First-principles data

## Bi₂Hg₄TaF₁₂ in P1
r2SCAN+rVV10 results
rigidity modulus: 7 GPa
Young's modulus (Y): 19 GPa

## In7As5S3 in Cm
r2SCAN+rVV10 results
rigidity modulus: 23 GPa
Young's modulus (Y): 60 GPa

## ordered Ge₀.₁Si₀.₉C in Pmm2
DFT-r2SCAN results
rigidity modulus: 199 GPa
Young's modulus (Y): 460 GPa

## KBa₃VAs₄ in P4̄3n
DFT-r2SCAN results
rigidity modulus: 15 GPa
Young's modulus (Y): 40 GPa

## CuMoO₄ in P1̄
r2SCAN+U results
rigidity modulus: 34 GPa
Young's modulus (Y): 91 GPa

## AsSF in P2₁2₁2₁
r2SCAN+rVV10 results
rigidity modulus: 12 GPa
Young's modulus (Y): 30 GPa

## Ti₂InP in P6₃/mmc
DFT-r2SCAN results
rigidity modulus: 55 GPa
Young's modulus (Y): 141 GPa

## MgNiP₂O₇ in C2
r2SCAN+U results
rigidity modulus: 68 GPa
Young's modulus (Y): 176 GPa

## TiTe in P4/nmm
r2SCAN+D4 results
rigidity modulus: 34 GPa
Young's modulus (Y): 81 GPa

## Si3BC3N in R3m
DFT-PBEsol results
rigidity modulus: 170 GPa
Young's modulus (Y): 390 GPa

## BaGeSi in P3m1
DFT-r2SCAN results
rigidity modulus: 21 GPa
Young's modulus (Y): 51 GPa

## Li₆BeO₄ in P4₂/nmc
DFT-r2SCAN results
rigidity modulus: 85 GPa
Young's modulus (Y): 199 GPa